Hf diffusion along the Σ7 (21-30)[0001] symmetric tilt grain boundary in hcp Ru / PBEsol (remark: the same calculation in r2SCAN missed its lab check; may depend on the cell's width) / migration barrier of the pair of substitutional Hf and a vacancy on Ru sites (along [0001]) 2.81 eV / migration barrier of the Hf interstitial or interstitialcy (along [0001]) 3.40 eV